| Crystal | Space group | Functional | Remark | Energy of mixing from Ba3Zr2SnO9 and Sr3Zr2SnO9 in the Cmmm structure [meV/atom] |
|---|---|---|---|---|
| BaSr2Zr2SnO9 | Cmmm | DFT (PBEsol) | doubtful: the cell and its end members may not have kept one structure | 0.273 |
| Ba2 O9 Sn1 Sr1 Zr2 | Cmmm | TPSS | doubtful: it includes the strain energy of another functional's geometry | -0.034 |